DFT results

Compound & Case & Theory & Remark & ⁷¹Ga NMR quadrupolar coupling parameter C_Q [MHz] & Asymmetry η$_{Q}$ of the quadrupole coupling tensor \\
\hline
amorphous InGaZnO4 (cooled at 3 K/ps) & Ga atom (bonded to 5 O; 3.81 Å from the defect) at an O vacancy holding one H (charge +1; as H on metal; the missing O was bonded to 1 In, 1 Ga and 2 Zn; nearest metals Ga at 1.9 Å, Zn at 2.1 Å, Zn at 2.5 Å, In at 2.6 Å and Ga at 3.5 Å) & r²SCAN & such values missed their lab check; a learned potential made the glass & -16.3 & 0.51 \\